Simulation summary

crystal & case & method & remark & result \\
\hline
amorphous indium gallium zinc oxide with an atomic ratio of In:Ga:Zn = 1:4:1 & O atom (bonded to 2 Ga and 1 Zn; 3.55 Å from the defect) at interstitial H (charge +1; as a hydroxyl; nearest metals Ga at 2.3 Å, Zn at 2.3 Å, Ga at 2.4 Å, Ga at 2.5 Å and In at 2.8 Å) & r2SCAN & not checked against measurements; a learned potential made the glass; without the cell's charged background, about 0.2 eV higher per unit of positive charge; with the core hole its sign may differ & ΔEB(O 1s, initial state) with respect to the pristine-film O average 0.38 eV; initial-state ΔBE(O 1s) vs. the same atom without the defect 0.12 eV \\
amorphous In-Zn oxide (In:Zn = 1:5) & Zn atom (bonded to 4 O; 3.10 Å from the defect) at interstitial H (charge -1; as a hydroxyl; nearest metals Zn at 2.5 Å, Zn at 2.5 Å, Zn at 2.5 Å, Zn at 2.6 Å and Zn at 3.1 Å) & r2SCAN & not checked against measurements; a learned potential made the glass; it may ionize in a larger cell; metals trap two of the electrons, and in HSE06 such forms are almost never as stable as charge +1; without the cell's charged background, about 0.2 eV higher per unit of positive charge; with the core hole its sign may differ & ΔEB(Zn 1s, initial state) with respect to the pristine-film Zn average 0.19 eV; initial-state ΔBE(Zn 1s) vs. the same atom without the defect 0.14 eV \\